Simulation summary

- tetragonal strontium ruthenium silicide SrRu$_2$Si$_2$ [I4/mmm]: DFT-PBEsol logarithmic average phonon frequency ω$_{log}$ 21.2 meV, λ$_{ep}$⟨(ħω)²⟩ 177 meV²
- cubic Ti-Au-Bi compound Ti$_6$AuBi [Pm$\bar{3}$]: DFT-PBEsol logarithmic average phonon frequency ω$_{log}$ 20.0 meV, clean-limit London penetration depth 79 nm, intrinsic coherence length ξ$_0$ 926 nm, λ$_{ep}$⟨(ħω)²⟩ 203 meV²
- tetragonal lanthanum telluride La$_2$Te [I4/mmm]: DFT-PBEsol logarithmic average phonon frequency ω$_{log}$ 9.7 meV, clean-limit London penetration depth 72 nm, intrinsic coherence length ξ$_0$ 160 nm, superconducting gap anisotropy on the Fermi surface 125 %, λ$_{ep}$⟨(ħω)²⟩ 73 meV²
- tetragonal scandium titanium aluminum carbide ScTi$_2$AlC [P4/mbm]: DFT (r2SCAN) logarithmic average phonon frequency ω$_{log}$ 24.7 meV, λ$_L$ (clean limit, r2SCAN) 75 nm, ξ$_{clean}$ (r²SCAN) 2226 nm, λ⟨ω²⟩ (r2SCAN) 354 meV²